DFT results

Within r2SCAN on a learned potential's paths, Al hopping between interstitial positions in Al6Ge5 (space group No. 167) (path: the easiest that leads in all three directions) (remark: The barrier in all three directions came out 0.08 eV below that of the easiest path, which can't be so. The two calculations differ in their size corrections or in the hops that they took to DFT, and both are that unsure) is found to have an E_m (3D) of 0.25 eV.